DFT results

Within GW (G₀W₀@PBE), orthorhombic ordered Ge0.5Si0.5O2 (Cmmm, no. 65) (under uniaxial strain of +1.2% in the [100] direction) is found to have a calculated band gap of 4.97 eV.